First-principles data

ScFe6Ge6 (P6/mmm) / r2SCAN / G 87 GPa / elastic modulus (E) 213 GPa
MnGaGe (P4/nmm, tetragonal) / r²SCAN+rVV10 / largest atomic magnetic moment 3.19 Bohr magnetons / spontaneous magnetization 0.00 T / magnitude of the spin polarization at the Fermi level 0.00 % / energetic preference for ferromagnetism over the lowest-lying alternative ordering -15 meV per magnetic atom [lab value: ordered moment 1.66 μB (Cu2Sb type, for Mn, M(I) site), saturation magnetisation 0.417 T (293 K)]